We ran PBEsol0 on In2AlGaSb4 (No. 111) (remark: doubtful: it includes the strain energy of another functional's geometry) and found that its energy of mixing ΔE_mix (reference states: InAlSb2 and InGaSb2, both in space group P-4m2) is 0.439 meV per atom.